compound, symmetry, method, result
CuSrSF, #129, r2SCAN, root-mean-square displacement of fluorine along the c axis at 298 K 0.102 Å; rms displacement of F perpendicular to c at 298 K 0.093 Å
MgMnSe2O8, #119, r²SCAN+U, root-mean-square displacement of magnesium along the c axis at 298 K 0.102 Å; rms displacement of Mg perpendicular to c at 298 K 0.114 Å; root-mean-square displacement of manganese along the c axis at 298 K 0.082 Å; rms displacement of Mn perpendicular to c at 298 K 0.095 Å; root-mean-square displacement of selenium along the c axis at 298 K 0.070 Å; rms displacement of Se perpendicular to c at 298 K 0.085 Å
TiBaSi3O9, #188, r2SCAN, root-mean-square displacement of barium along the c axis at 298 K 0.131 Å; rms displacement of Ba perpendicular to c at 298 K 0.095 Å; root-mean-square displacement of titanium along the c axis at 298 K 0.062 Å; rms displacement of Ti perpendicular to c at 298 K 0.070 Å; root-mean-square displacement of silicon along the c axis at 298 K 0.069 Å; rms displacement of Si perpendicular to c at 298 K 0.062 Å
olivine-type lithium zinc iodide, -, r²SCAN+rVV10, rms vibrational amplitude of I in the a direction at 298 K 0.150 Å; rms displacement of I along the b axis at 298 K 0.151 Å; root-mean-square displacement of iodine along the c axis at 298 K 0.139 Å
CuDyOSe, #129, r2SCAN, root-mean-square displacement of selenium along the c axis at 298 K 0.091 Å; rms displacement of Se perpendicular to c at 298 K 0.097 Å
6R-TaSe2, R3m, r²SCAN+rVV10, root-mean-square displacement of tantalum along the c axis at 298 K 0.089 Å; rms displacement of Ta perpendicular to c at 298 K 0.076 Å; root-mean-square displacement of selenium along the c axis at 298 K 0.085 Å; rms displacement of Se perpendicular to c at 298 K 0.079 Å
Lu6Ge4O17, #13, r2SCAN, rms vibrational amplitude of Lu in the a direction at 298 K 0.070 Å; rms displacement of Lu along the b axis at 298 K 0.071 Å; root-mean-square displacement of lutetium along the c axis at 298 K 0.068 Å; rms vibrational amplitude of Ge in the a direction at 298 K 0.064 Å; rms displacement of Ge along the b axis at 298 K 0.064 Å; root-mean-square displacement of germanium along the c axis at 298 K 0.069 Å
Ba3P6O6N8, P-3, r2SCAN, root-mean-square displacement of barium along the c axis at 298 K 0.093 Å; rms displacement of Ba perpendicular to c at 298 K 0.088 Å; root-mean-square displacement of phosphorus along the c axis at 298 K 0.066 Å; rms displacement of P perpendicular to c at 298 K 0.059 Å; root-mean-square displacement of oxygen along the c axis at 298 K 0.076 Å; rms displacement of O perpendicular to c at 298 K 0.089 Å
SrGeP2O8, #15, r2SCAN, rms vibrational amplitude of Sr in the a direction at 298 K 0.086 Å; rms displacement of Sr along the b axis at 298 K 0.101 Å; root-mean-square displacement of strontium along the c axis at 298 K 0.097 Å; rms vibrational amplitude of Ge in the a direction at 298 K 0.064 Å; rms displacement of Ge along the b axis at 298 K 0.058 Å; root-mean-square displacement of germanium along the c axis at 298 K 0.062 Å
copper selenate, #62, r2SCAN, rms vibrational amplitude of Cu in the a direction at 298 K 0.092 Å; rms displacement of Cu along the b axis at 298 K 0.089 Å; root-mean-square displacement of copper along the c axis at 298 K 0.105 Å; rms vibrational amplitude of Se in the a direction at 298 K 0.072 Å; rms displacement of Se along the b axis at 298 K 0.083 Å; root-mean-square displacement of selenium along the c axis at 298 K 0.081 Å
Mg2K2Si2O7, #162, r2SCAN, root-mean-square displacement of potassium along the c axis at 298 K 0.090 Å; rms displacement of K perpendicular to c at 298 K 0.094 Å; root-mean-square displacement of magnesium along the c axis at 298 K 0.074 Å; rms displacement of Mg perpendicular to c at 298 K 0.071 Å; root-mean-square displacement of silicon along the c axis at 298 K 0.055 Å; rms displacement of Si perpendicular to c at 298 K 0.058 Å
Sr6YFeB6O18, #148, r²SCAN+U, root-mean-square displacement of strontium along the c axis at 298 K 0.083 Å; rms displacement of Sr perpendicular to c at 298 K 0.085 Å; root-mean-square displacement of yttrium along the c axis at 298 K 0.068 Å; rms displacement of Y perpendicular to c at 298 K 0.075 Å; root-mean-square displacement of iron along the c axis at 298 K 0.067 Å; rms displacement of Fe perpendicular to c at 298 K 0.071 Å
ordered Mn2Ga0.5Al0.5, #2, r2SCAN, rms vibrational amplitude of Mn in the a direction at 298 K 0.083 Å; rms displacement of Mn along the b axis at 298 K 0.080 Å; root-mean-square displacement of manganese along the c axis at 298 K 0.084 Å; rms vibrational amplitude of Ga in the a direction at 298 K 0.083 Å; rms displacement of Ga along the b axis at 298 K 0.085 Å; root-mean-square displacement of gallium along the c axis at 298 K 0.086 Å
RhSi2O(PO4)3, P321, r2SCAN, root-mean-square displacement of oxygen along the c axis at 298 K 0.108 Å; rms displacement of O perpendicular to c at 298 K 0.108 Å
CoGa2TiO6, R3, r²SCAN+U, root-mean-square displacement of oxygen along the c axis at 298 K 0.076 Å; rms displacement of O perpendicular to c at 298 K 0.068 Å
scandium carbodiimide, #167, r2SCAN, root-mean-square displacement of scandium along the c axis at 298 K 0.071 Å; rms displacement of Sc perpendicular to c at 298 K 0.089 Å; root-mean-square displacement of carbon along the c axis at 298 K 0.077 Å; rms displacement of C perpendicular to c at 298 K 0.101 Å; root-mean-square displacement of nitrogen along the c axis at 298 K 0.082 Å; rms displacement of N perpendicular to c at 298 K 0.119 Å
BaGdCl5, C2/c, r²SCAN+rVV10, rms vibrational amplitude of Cl in the a direction at 298 K 0.119 Å; rms displacement of Cl along the b axis at 298 K 0.124 Å; root-mean-square displacement of chlorine along the c axis at 298 K 0.126 Å
HfMnCuSe4, #74, r2SCAN, rms vibrational amplitude of Hf in the a direction at 298 K 0.102 Å; rms displacement of Hf along the b axis at 298 K 0.110 Å; root-mean-square displacement of hafnium along the c axis at 298 K 0.114 Å; rms vibrational amplitude of Se in the a direction at 298 K 0.098 Å; rms displacement of Se along the b axis at 298 K 0.099 Å; root-mean-square displacement of selenium along the c axis at 298 K 0.105 Å
Sr4SeS3, P4/mmm, r²SCAN+rVV10, root-mean-square displacement of strontium along the c axis at 298 K 0.092 Å; rms displacement of Sr perpendicular to c at 298 K 0.093 Å; root-mean-square displacement of selenium along the c axis at 298 K 0.093 Å; rms displacement of Se perpendicular to c at 298 K 0.089 Å; root-mean-square displacement of sulfur along the c axis at 298 K 0.093 Å; rms displacement of S perpendicular to c at 298 K 0.095 Å
Ba2Ag2AsP, P-6m2, r²SCAN+rVV10, root-mean-square displacement of phosphorus along the c axis at 298 K 0.123 Å; rms displacement of P perpendicular to c at 298 K 0.086 Å
NiS2O6F2, #147, r²SCAN+U+rVV10, root-mean-square displacement of fluorine along the c axis at 298 K 0.110 Å; rms displacement of F perpendicular to c at 298 K 0.152 Å
Cd2GeAs4, #62, r2SCAN, rms vibrational amplitude of Cd in the a direction at 298 K 0.134 Å; rms displacement of Cd along the b axis at 298 K 0.142 Å; root-mean-square displacement of cadmium along the c axis at 298 K 0.117 Å; rms vibrational amplitude of Ge in the a direction at 298 K 0.109 Å; rms displacement of Ge along the b axis at 298 K 0.094 Å; root-mean-square displacement of germanium along the c axis at 298 K 0.099 Å
CoCa4O6, #167, r²SCAN+U, root-mean-square displacement of calcium along the c axis at 298 K 0.074 Å; rms displacement of Ca perpendicular to c at 298 K 0.077 Å; root-mean-square displacement of cobalt along the c axis at 298 K 0.053 Å; rms displacement of Co perpendicular to c at 298 K 0.057 Å; root-mean-square displacement of oxygen along the c axis at 298 K 0.075 Å; rms displacement of O perpendicular to c at 298 K 0.081 Å
Rb2CdC2O6, #166, r2SCAN, root-mean-square displacement of rubidium along the c axis at 298 K 0.169 Å; rms displacement of Rb perpendicular to c at 298 K 0.116 Å; root-mean-square displacement of cadmium along the c axis at 298 K 0.135 Å; rms displacement of Cd perpendicular to c at 298 K 0.099 Å; root-mean-square displacement of carbon along the c axis at 298 K 0.126 Å; rms displacement of C perpendicular to c at 298 K 0.105 Å
Al2YGe2, #164, r2SCAN, root-mean-square displacement of yttrium along the c axis at 298 K 0.079 Å; rms displacement of Y perpendicular to c at 298 K 0.089 Å; root-mean-square displacement of aluminum along the c axis at 298 K 0.091 Å; rms displacement of Al perpendicular to c at 298 K 0.095 Å; root-mean-square displacement of germanium along the c axis at 298 K 0.084 Å; rms displacement of Ge perpendicular to c at 298 K 0.084 Å
β-vanadyl phosphate, #62, r2SCAN, rms vibrational amplitude of O in the a direction at 298 K 0.110 Å; rms displacement of O along the b axis at 298 K 0.099 Å; root-mean-square displacement of oxygen along the c axis at 298 K 0.100 Å
AgYS2, #156, r2SCAN, root-mean-square displacement of silver along the c axis at 298 K 0.118 Å; rms displacement of Ag perpendicular to c at 298 K 0.201 Å; root-mean-square displacement of yttrium along the c axis at 298 K 0.122 Å; rms displacement of Y perpendicular to c at 298 K 0.093 Å; root-mean-square displacement of sulfur along the c axis at 298 K 0.104 Å; rms displacement of S perpendicular to c at 298 K 0.104 Å
ZrF4, P21/c, r2SCAN, rms vibrational amplitude of Zr in the a direction at 298 K 0.063 Å; rms displacement of Zr along the b axis at 298 K 0.062 Å; root-mean-square displacement of zirconium along the c axis at 298 K 0.060 Å; rms vibrational amplitude of F in the a direction at 298 K 0.099 Å; rms displacement of F along the b axis at 298 K 0.098 Å; root-mean-square displacement of fluorine along the c axis at 298 K 0.094 Å
PdSnS, Pca21, r2SCAN, rms vibrational amplitude of Pd in the a direction at 298 K 0.071 Å; rms displacement of Pd along the b axis at 298 K 0.070 Å; root-mean-square displacement of palladium along the c axis at 298 K 0.073 Å; rms vibrational amplitude of Sn in the a direction at 298 K 0.077 Å; rms displacement of Sn along the b axis at 298 K 0.079 Å; root-mean-square displacement of tin along the c axis at 298 K 0.078 Å
MgGa2Te2Se2, P1, r²SCAN+rVV10, rms vibrational amplitude of Mg in the a direction at 298 K 0.123 Å; rms displacement of Mg along the b axis at 298 K 0.123 Å; root-mean-square displacement of magnesium along the c axis at 298 K 0.132 Å; rms vibrational amplitude of Ga in the a direction at 298 K 0.118 Å; rms displacement of Ga along the b axis at 298 K 0.118 Å; root-mean-square displacement of gallium along the c axis at 298 K 0.111 Å
strontium orthosilicate, #70, r2SCAN, rms vibrational amplitude of O in the a direction at 298 K 0.105 Å; rms displacement of O along the b axis at 298 K 0.112 Å; root-mean-square displacement of oxygen along the c axis at 298 K 0.100 Å
Mg2OSe, #59, r2SCAN, rms vibrational amplitude of Se in the a direction at 298 K 0.078 Å; rms displacement of Se along the b axis at 298 K 0.080 Å; root-mean-square displacement of selenium along the c axis at 298 K 0.083 Å